compound & space group & case & theory & remark & result \\
\hline
Mo1 Pd1 Pt1 & - & thin film exposing the (110) face, roughly 11 angstroms thick, using the ordered phase's crystallographic axes, outermost palladium atoms replaced by nickel & DFT (r2SCAN) & - & workfunction 5.1 eV \\
Co4 Ta1 Ti5 & P4/mmm & (110) slab, slab thickness = 8.3 Å & r2SCAN+rVV10 & doubtful & electronic DOS in a window of about ±0.2 eV centered on the Fermi energy 0.666 states/eV per atom; degree of spin polarisation around E$_F$ 16.26 %; max. atomic spin moment m$_s$ 1.357 μ_B \\
HgZn3S3Se & R3m & (11-20) surface, 5.9 Å film & hybrid DFT (HSE06) & - & VBM depth below vacuum 6.4 eV \\
Ga6 La1 & P4/nbm & (101) slab, slab thickness = 9.4 Å & DFT (PBEsol) & - & workfunction 4.2 eV \\
Sr2PdIn2Sn4 & I4/mmm & (101) surface, 11.4 Å film & DFT (PBEsol) & - & electronic DOS in a window of about ±0.2 eV centered on the Fermi energy 0.518 states/eV per atom \\
Br6 K1 Na2 Sc1 & R3 & Sc-site La (La$_\text{Sc}$), 1/4 substitution & hybrid DFT (HSE06) & - & unit cell dimension a 7.495 Å; lattice parameter c 20.50 Å; ⟨d$_{NN}$⟩ (dopant site, 6-fold coordination) 2.945 Å; lattice volume change on a per-atom basis 2.388 % \\
ordered Zr$_{0.5}$Ti$_{0.5}$SnS$_4$ & P2/m & S-site Br (Br$_\text{S}$) (next to 2 Sn and 1 Ti), 1/16 substitution & r2SCAN+D3(BJ) & - & energy of substitution -0.7 eV \\
Pd1 Ta1 & P4/nmm & Ta-site Sb (Sb$_\text{Ta}$), 1/16 substitution & DFT (r2SCAN) & - & energy of substitution 0.3 eV \\
SrCaCu2As2 & P-3m1 & (11-20) surface, 6.3 Å film & DFT (r2SCAN) & - & surface energy σ 1.1 J m-2 \\
KGeF3 & P21/m & (100) surface, 13.5 Å film & DFT (r2SCAN) & - & computed minimum direct band gap 3.987 eV \\
Al1 As3 B1 Ga1 & Cm & (010) slab, slab thickness = 7.5 Å & r2SCAN+rVV10 & - & computed E$_{gap}$ 0.9 eV \\
ordered In$_{0.6}$Al$_{0.4}$P$_{0.2}$Sb$_{0.8}$ & Cm & In-site Ga (Ga$_\text{In}$) (site 2 of 3), 1/9 substitution & hybrid DFT (HSE06) & doubtful: it includes the strain energy of another functional's geometry & energy of substitution -0.1 eV \\
Hf1 Te1 & P-6m2 & (11-20) slab, slab thickness = 5.5 Å & r2SCAN+SOC & - & workfunction 3.7 eV \\
Bi1 Ge1 Te3 & P-31m & free-standing 2D crystal, 1 monolayer & DFT (LDA) & - & direction-averaged hole mass m$_h$ (harmonic mean) 0.690 mₑ \\
Al1 Mg1 Ru4 Sc2 & P4/mmm & neutral Sc-on-Mg antisite (Sc$_\text{Mg}$), 32-atom cell, chemical potentials of the pure elements & hybrid DFT (HSE06) & doubtful: it includes the strain energy of another functional's geometry & formation energy -2.1 eV \\
ordered In$_{0.4}$Ga$_{0.6}$As$_{0.6}$Sb$_{0.4}$ & Cm & (010) slab, slab thickness = 6.4 Å & DFT (PBEsol) & - & surface energy σ 0.6 J m-2 \\